| Crystal | Symmetry | System | Theory | Volume [Å³/atom] |
|---|---|---|---|---|
| ZnAuAlO₄ | R3m | at a pressure of 4 GPa | PET-OMat-S (machine-learned potential) | 11.4 |